Computed values

At the r2SCAN (VASP, relaxed) level, In for Si in plane 1 (site 3, with 3 Ni, 2 Ge and 1 Si as neighbours) at a contact of amorphous Ni0.50(Si,Ge)0.50 on Si0.5Ge0.5, sample 3 shows a segregation energy from the bulk of -0.769 eV, a shift of the electron barrier of -0.00298 eV and a volume added by the dopant of 7.60 Å³.